Simulation summary

| Compound | System | Theory | Remark | Result |
|---|---|---|---|---|
| hydroxylated (001) face of anatase-phase TiO2 bearing 4.7 terminal OH groups per square nanometer | surface Ti atom (bonded to 5 O, and to Cl of the adsorbate; 1.6 Å below the adsorbate-free surface's top heavy atom) beside the adsorbed product of the step O-H* + TiCl4 → O-TiCl3* + HCl, coverage 0.78 per nm² | r²SCAN ΔSCF on r²SCAN+rVV10 geometries | its lab check passed, but had no case like this; the real surface's full reconstruction is left out; the product may have lower forms; less sure for a transition metal in a compound | binding energy offset of the titanium 2p3/2 photoemission peak from the substrate's own peak -0.06 eV; Ti 2p3/2 initial-state shift vs. the substrate line -0.10 eV; core-hole screening contribution to the Ti 2p3/2 BE shift relative to the substrate signal 0.04 eV |
| bare C54-TiSi2(001) | surface Ti atom (bonded to H and 7 Si, and to N and Si of the adsorbate; 0.1 Å above the adsorbate-free surface's top heavy atom) beside reacted trisilylamine (split into H8NSi3 (on Si and Ti) and H (on Si and Ti)), coverage 0.64 per nm² | RPBE ΔSCF on r²SCAN+rVV10 geometries | its lab check passed, but had no case like this; the thin slab distorts; the surface is metastable, as it has a lower form; other products may be lower | binding energy offset of the titanium 2p3/2 photoemission peak from the substrate's own peak 0.59 eV |
| bare TiN(100) | surface Ti atom (bonded to 5 N, and to Cl of the adsorbate; 0.1 Å below the adsorbate-free surface's top heavy atom; one of 5 alike) beside intact adsorbed Si2Cl6, coverage 0.86 per nm² | RPBE ΔSCF on r²SCAN+rVV10 geometries | its lab check passed, but had no case like this; partly dissociated, with a bond stretched by over 18% | binding energy offset of the titanium 2p3/2 photoemission peak from the substrate's own peak 0.18 eV |